First-principles data

| Formula | Symmetry | Functional | Result |
|---|---|---|---|
| LiMg2InTe4 | I-42m | r²SCAN+rVV10 | hole mass (in the ab plane) 0.86 m_e; hole mass (along c) 0.83 m_e |
| RbNdGeS4 | P21/m | r²SCAN+rVV10 | hole mass (along b) 0.33 m_e; hole mass (at 5° from a) 4.4 m_e; hole mass (at 5° from the normal to the ab plane) 12 m_e |